Computed values

With PBEsol on HSE06 geometries, we obtain for a Cr substitutional on Zr in monoclinic zirconium(IV) oxide (charge +1, spin 1/2, about C1 symmetry, nucleus: Zr with 7 O at 2.06 to 2.31 Å, 3.33 Å from the atom with the most spin) (remark: hardly checked against measurements for such a metal; the isotropic part is numerically unsure by about 3 MHz; the isotropic part lacks core polarization) an isotropic component of the ⁹¹Zr hyperfine tensor of -11.4 MHz.

Calculations on Mn on Hf's site in HfZrO4 [Pc] (polar orthorhombic phase, Hf and Zr in alternate (001) planes, charge -1, spin 2, about C1 symmetry, nucleus: Zr with 7 O at 2.04 to 2.25 Å, 3.37 Å from the atom with the most spin) with DD-PBE0 on HSE06 geometries (remark: hardly checked against measurements for such a metal; the isotropic part is numerically unsure by about 3 MHz; the isotropic part lacks core polarization) yield an isotropic component of the ⁹¹Zr hyperfine tensor of -1.75 MHz.

With HSE06, we obtain for the vacancy-Zr pair (Va_Al–Zr_Al) in w-aluminium nitride (charge -1, spin 1/2, about C1 symmetry, nucleus: Zr with 5 N at 1.93 to 2.52 Å, part of the defect, 4.27 Å from the atom with the most spin) (remark: the isotropic part is numerically unsure by about 3 MHz; the isotropic part lacks core polarization) an isotropic component of the ⁹¹Zr hyperfine tensor of 0.18 MHz.

With r2SCAN on HSE06 geometries, we obtain for a silicon–oxygen divacancy (Va_Si–Va_O) in zirconium(IV) silicate [No. 141] (charge -1, spin 1/2, about C1 symmetry, nucleus: Zr with 8 O at 2.07 to 2.28 Å, 2.07 Å from the atom with the most spin) (remark: this charge is never the stable one; the isotropic part is numerically unsure by about 3 MHz; the isotropic part lacks core polarization; in a test radical the isotropic part was over 25% off the all-electron value) an isotropic component of the ⁹¹Zr hyperfine tensor of 2.49 MHz.

Calculations on C on O's site next to Zr on Hf's site in monoclinic HfO2 [P21/c] (charge -1, spin 1/2, on the O site with 4 Hf at a mean 2.20 Å, about C1 symmetry, nucleus: Zr with 6 O at 2.06 to 2.30 Å and 1 C at 2.18 Å, part of the defect, 2.18 Å from the atom with the most spin) with PBEsol on HSE06 geometries (remark: this charge is never the stable one; the isotropic part is numerically unsure by about 3 MHz; the isotropic part lacks core polarization) yield an isotropic component of the ⁹¹Zr hyperfine tensor of -37.1 MHz.

With r2SCAN on HSE06 geometries, we obtain for the Cu-Zr pair (Cu_i–Zr_Si) in alpha-quartz silicon(IV) oxide [No. 154] (charge 0, spin 1/2, about C1 symmetry, nucleus: Zr with 4 O at 1.93 to 2.00 Å and 1 Cu at 2.61 Å, part of the defect, 2.61 Å from the atom with the most spin) (remark: hardly checked against measurements for such a metal; this charge is never the stable one; the isotropic part is numerically unsure by about 3 MHz; the isotropic part lacks core polarization; in a test radical the isotropic part was over 25% off the all-electron value) an isotropic component of the ⁹¹Zr hyperfine tensor of -154 MHz.

Calculations on the Zr-N pair (Zr_Al–N_O) in corundum (aluminum(III) oxide) (charge +1, spin 1/2, about C1 symmetry, nucleus: Zr with 5 O at 1.97 to 2.17 Å and 1 N at 2.18 Å, part of the defect, 2.18 Å from the atom with the most spin) with HSE06 (remark: the isotropic part is numerically unsure by about 3 MHz; the isotropic part lacks core polarization) yield an isotropic component of the ⁹¹Zr hyperfine tensor of -42.1 MHz.